formula; case; method; remark; result
the reaction Si2* → 2 Si* on Al/Ir-terminated IrAl(110); -; rev-vdW-DF2; the saddle is mainly another motion than the bond's breaking; "Si···Si distance in the TS, breaking bond 2.68 Å; imaginary frequency of the transition state (magnitude, rigid slab) 65 cm^-1; net atomic Bader charges summed over the adsorbate in the transition state 0.70 e; E_ZPE(TS) − E_ZPE(IS) -0.01 eV"
the reaction Si2H6* → 2 SiH3* on Rh(111) precovered with 9.9 Si per nm²; 1.01 nm² cell; rev-vdW-DF2; -; "Si···Si distance in the TS, breaking bond 2.49 Å; imaginary frequency of the transition state (magnitude, rigid slab) 211 cm^-1; net atomic Bader charges summed over the adsorbate in the transition state 0.05 e; E_ZPE(TS) − E_ZPE(IS) -0.02 eV"
reaction SiH2SiH2* → 2 SiH2* on Si-terminated C54-TiSi2(111); -; rev-vdW-DF2; the saddle has no imaginary mode on a rigid slab; "Si···Si distance in the TS, breaking bond 2.68 Å; net atomic Bader charges summed over the adsorbate in the transition state -0.45 e; E_ZPE(TS) − E_ZPE(IS) -0.05 eV"
the reaction SiH3SiH2* → SiH3* + SiH2* on Si-terminated IrSi(011) (axes b < a < c); -; rev-vdW-DF2; further bonds break past the saddle; "Si···Si distance in the TS, breaking bond 3.42 Å; imaginary frequency of the transition state (magnitude, rigid slab) 111 cm^-1; net atomic Bader charges summed over the adsorbate in the transition state 0.68 e; E_ZPE(TS) − E_ZPE(IS) -0.04 eV"
splitting of surface-bound Si2Cl6 into 2 surface-bound SiCl3 fragments on silicon-terminated TaSi2(10-12); -; rev-vdW-DF2; "a lower path, on which other bonds change too, may exist; DFT didn't follow the whole path"; "Si···Si distance in the TS, breaking bond 2.71 Å; imaginary frequency of the transition state (magnitude, rigid slab) 68 cm^-1; net atomic Bader charges summed over the adsorbate in the transition state -0.84 e; E_ZPE(TS) − E_ZPE(IS) -0.05 eV"
SiH3SiH2SiH2* dissociation to SiH3SiH2* + SiH2* on NiSi2(111)-Si; -; rev-vdW-DF2; -; "Si···Si distance in the TS, breaking bond 2.53 Å; imaginary frequency of the transition state (magnitude, rigid slab) 84 cm^-1; net atomic Bader charges summed over the adsorbate in the transition state 0.13 e; E_ZPE(TS) − E_ZPE(IS) -0.03 eV"
Si2H6* → 2 SiH3* on Cu(111); -; rev-vdW-DF2; it probably has a faster way to split; "Si···Si distance in the TS, breaking bond 3.61 Å; imaginary frequency of the transition state (magnitude, rigid slab) 78 cm^-1; net atomic Bader charges summed over the adsorbate in the transition state -0.07 e; E_ZPE(TS) − E_ZPE(IS) -0.02 eV"
the reaction SiSiSi* → Si2* + Si* on Mo(321); -; rev-vdW-DF2; -; "Si···Si distance in the TS, breaking bond 3.84 Å; imaginary frequency of the transition state (magnitude, rigid slab) 90 cm^-1; net atomic Bader charges summed over the adsorbate in the transition state -1.04 e; E_ZPE(TS) − E_ZPE(IS) -0.01 eV"